DFT results

optB88-vdW//rev-vdW-DF2 gives SiH3SiH on Si-terminated NiSi2(111) (remark: the same calculation in rev-vdW-DF2 missed its lab check) a reaction energy of formation from gaseous SiH4 and gaseous H2 of -0.44 eV.
harmonic transition-state theory on RPBE//rev-vdW-DF2 predicts that the reaction SiBr3Cl* → SiBr3* + Cl* on Si-terminated tetragonal WSi2(112) (remark: the reactant is unbound in this method, so this means little) has a decadic logarithm of the forward rate coefficient in s⁻¹ at 200 °C of 5.9, a decadic logarithm of the forward rate coefficient in s⁻¹ at 300 °C of 7.2 and a decadic logarithm of the forward rate coefficient in s⁻¹ at 400 °C of 8.2.
harmonic transition-state theory on optB88-vdW//rev-vdW-DF2 gives the surface step SiCl3OC(CH3)(CHC(CH3)(O))* → SiCl2OC(CH3)(CHC(CH3)(O))* + Cl* on the Co/Si-terminated CoSi(100) surface (remark: the same calculation in rev-vdW-DF2 missed its lab check on barriers; a lower, chelated state may have been missed) a decadic logarithm of the forward rate coefficient in s⁻¹ at 200 °C of 5.2, a decadic logarithm of the forward rate coefficient in s⁻¹ at 300 °C of 6.5 and a decadic logarithm of the forward rate coefficient in s⁻¹ at 400 °C of 7.5.
HSE06 hybrid DFT predicts that interstitial Fe in α-Al2O3 in R-3c (charge -1, spin 1/2, about C1 symmetry, nucleus: Al with 6 O at 1.84 to 1.98 Å and 1 Fe at 2.26 Å, 2.26 Å from the atom with the most spin) (remark: this charge is never the stable one) has a ²⁷Al quadrupolar coupling constant of -8.86 MHz, an asymmetry parameter of the electric-field-gradient (EFG) tensor of 0.50, a Voronoi spin population of the atom of 0.003 electrons, a site-projected net spin of s character (PAW sphere) of -0.002 electrons and a l = 1 component of the spin population in the atom's PAW sphere of -0.002 electrons.
HSE06+rVV10 on r2SCAN+rVV10 geometries gives one Pt atom on free-standing monolayer 1H-MoS2 with a 21.8° tilt boundary of pentagons and heptagons, with S-S bonds (remark: not checked against measurements; leaving the opening costs more) an E_b for penetration through the sheet, from the landing site of 1.07 eV and a through-sheet diffusion barrier from the deepest site of 2.13 eV.
r2SCAN+rVV10//rev-vdW-DF2 predicts that the elementary step CH3C(C)CHC(CH3)CH2O* + O* → CH3C(C)CHC(CH3)CHO* + OH* on Ru(0001) (remark: not checked against measurements) has a reaction energy E_rxn, non-interacting separate adsorbates of 0.39 eV.
LAK ΔSCF on r2SCAN geometries gives non-crystalline Ga-Zn oxide of metal composition Ga:Zn = 1:2 (quenched sample no. 2, free of defects) (remark: such values missed their lab check; a learned potential made the glass) a shift in the mean binding-energy separation (O 1s minus Ga 2p) with respect to crystalline β-Ga2O3 of -0.15 eV and a shift in the average binding-energy separation (O 1s minus Zn 2p) with respect to crystalline ZnO of -0.36 eV.
r2SCAN meta-GGA gives an In atom (bonded to 6 O; 3.03 Å from the defect) at an O vacancy holding two H (charge 0; as two H on metals; the missing O was bonded to 1 In, 1 Ga and 2 Zn; nearest metals Ga at 1.8 Å, Zn at 2.0 Å, In at 2.2 Å, Zn at 2.3 Å and In at 3.6 Å) in InGaZnO4 (amorphous, quench rate = 270 K/ps) (remark: such values missed their lab check, which had only other elements; a learned potential made the glass) a ¹¹⁵In quadrupolar coupling constant C_Q of 164 MHz and an EFG tensor asymmetry of 0.26.
HSE06 hybrid DFT predicts that the Cl adatom defect in free-standing monolayer WSe2 (2H phase) (remark: not checked against measurements) has a binding energy of the free neutral atom to the sheet (positive if bound) of 0.68 eV.
scalar-relativistic PBE0 predicts that an isolated neutral Ne–Kr atom pair (lowest-energy electronic solution found, vs. two non-interacting atoms) (remark: the same calculation in r2SCAN missed its lab check on noble gases' repulsion below 80 eV) has a pair interaction energy at an interatomic distance of 2.8 Å of 0.090 eV and a pair interaction energy at an interatomic distance of 3 Å of 0.034 eV.
RPBE on rescaled rev-vdW-DF2 geometries gives fluorine outdiffusion at the silicon-terminated (111) surface of C54 TiSi2 (axes a < b < c, the most weakly bound atom of an adsorbed layer of 10.3 F atoms/nm² (7 per cell), with the others left on the surface, from its most stable site up to 2.15 Å deep to that on the surface) (remark: not checked against measurements; the clean surface is partly reconstructed; the layer reconstructs the surface, and other reconstructions may be lower; a whole plane shifted sideways, so it may depend on the slab's size; the saddle leads to a state with a displaced host atom) an E_a (overall, without ZPE) of 0.18 eV.
transition-state theory on r2SCAN+rVV10 with RPBE's prefactor predicts that Al_1 on Ni(111) (remark: this method missed its lab check on barriers) has a hopping rate per path in the easiest direction at 25 °C of 1.1e+11 s⁻¹.
r2SCAN+rVV10//rev-vdW-DF2 gives the reaction AlClF* → AlCl* + F* on Al/Rh-terminated RhAl(110) (remark: this method puts whole depositions too far uphill) a reaction energy E_rxn, non-interacting separate adsorbates of 0.69 eV.
PBEsol on rescaled r2SCAN geometries predicts that the bound B–vacancy pair, with the vacancy on the Ru site, in cubic ruthenium monosilicide (RuSi) in Pm-3m, no. 221 (B next to 2 Si and 4 Ru, host Si displaced off the lattice sites, including the vacancy's formation, B taken from α-rhombohedral B, removed Ru referred to the pure element) (remark: not checked against measurements) has a solution energy without ZPE correction of 4.01 eV.
r2SCAN meta-GGA predicts that the Lomer edge dislocation in ZnSe in F-43m (Burgers vector 1/2⟨110⟩, line along ⟨110⟩, glide plane (001), lowest core structure found, dipole array with cores 19 Å apart) (remark: not checked against measurements; depends a little on where the elastic correction puts the line; the crystal between the cell's cores is strongly sheared) has a mean core energy of the Se and Zn cores for a core radius of one Burgers vector of 0.442 eV/Å.
DFT (PBEsol) predicts that wurtzite ZnO doped with 16.7% Cd on the cation sites (zero pressure, one Zn40Cd8O48 SQS) (remark: not checked against measurements) has an a lattice parameter of 3.289 Å and a c-axis lattice parameter of 5.289 Å.
r2SCAN + T-matrix and Boltzmann transport predicts that a Pd-on-Ge substitution in zinc-blende Ge0.5Si0.5 in F-43m, no. 216 (ordered structure, neutral charge state) (remark: this method missed its lab check; rough, as its electronic state depends on the k-points; the real, disordered material conducts heat much less well; rough, as an atom is too loosely held to be harmonic) has a defect concentration for a 10% reduction in lattice thermal conductivity at 300 K of 5.4e+17 per cm³ and a defect concentration for a 50% reduction in lattice thermal conductivity at 300 K of 1.1e+19 per cm³.
ωB97M-V//ωB97X-D3(BJ) gives gaseous InCl2(AsH3) (name: (arsine)dichloroindium) (remark: not checked against measurements) a vertical IP of 8.15 eV, an adiabatic ionization energy of 7.02 eV, an electron affinity (vertical) of 2.19 eV, an electron affinity E(optimized neutral) − E(optimized anion) of 3.15 eV and a vertical electron detachment energy of the anion of 3.77 eV.
r2SCAN meta-GGA gives an unsupported 0.43-nm-thick nanosheet with (112) faces, made of tetragonal tantalum phosphide (TaP) in I41md, no. 109 (thickness: 4 atomic layers, surfaces: nonequivalent, top termination: Ta, temperature: 300 K, current direction: [11-1]) (remark: not checked against measurements; gapped, so only thermal carriers conduct and the value is very unsure) a Sharvin conductance per unit width of 0.140 G₀/nm, a Sharvin conductance per unit area of 0.0249 ×10¹⁵ S/m², a ballistic conductance per area normalized to the bulk value of 0.811 and a CRTA conductivity divided by the bulk value at identical τ of 0.533.
r2SCAN+rVV10 on rescaled r2SCAN geometries predicts that N bound to a monovacancy in cubic rhodium (Rh) in Fm-3m, no. 225 (vacancies in thermal equilibrium, NH3 and H2 partial pressures of 1 bar each, neglecting compound formation) (remark: not checked against measurements) has a log10 of the nitrogen solubility (atoms per host atom) at 100 °C of -43.9, a log10 of the nitrogen solubility (atoms per host atom) at 400 °C of -23.4 and a log10 of the nitrogen solubility (atoms per host atom) at 800 °C of -13.7.
DD-PBE0 predicts that N on O's site in amorphous Ga-Zn oxide (Ga:Zn = 1:5) (at an O site originally bonded to Zn at 1.89 Å, Zn at 1.94 Å, Zn at 1.96 Å, Zn at 2.19 Å) (remark: a learned potential made the glass; not checked against measurements, and a related check on crystals missed; one site in one model) has a (+/-) level's depth below the conduction band minimum of 1.34 eV and a (+/-) level relative to the valence band maximum of 2.32 eV.
r2SCAN meta-GGA gives an O atom (bonded to 3 In; 3.16 Å from the defect) at an O vacancy holding one H (charge -1; as H on metal; the missing O was bonded to 1 In and 2 Ga; nearest metals Ga at 1.9 Å, Ga at 2.1 Å, In at 2.2 Å, In at 3.5 Å and Ga at 3.7 Å) in non-crystalline In-Ga oxide of metal composition In:Ga = 1:1 (remark: such values missed their lab check; a learned potential made the glass; metals trap two of the electrons, and in HSE06 such forms are almost never as stable as charge +1) a NQCC C_Q for ¹⁷O of 4.65 MHz and an EFG tensor asymmetry of 0.56.
ωB97M-V//r2SCAN+rVV10 gives TaCl5 adsorbed on a full inhibitor layer of (dimethylamino)trimethylsilane (bound by SiMe3(NMe2) + H* → SiC3H9* + C2H7N; 2.8 per nm²) on OH-terminated amorphous SiO2 (4.1 OH nm⁻²) (supercell area of 1.45 nm²) (remark: not checked against measurements; one patch of a glass that a learned potential made; the slab has a lower form) a ΔE_ads for the molecularly adsorbed state (negative = stable) of -0.62 eV.
r2SCAN+rVV10 gives (Zn, Zr) co-doped layered hexagonal AlN with 12.5% Zn and 12.5% Zr on the cation sites, layers held flat (zero pressure, one Al36Zn6Zr6N48 SQS) a N effective coordination number of 4.3 and an average bond length l_av of N of 1.977 Å.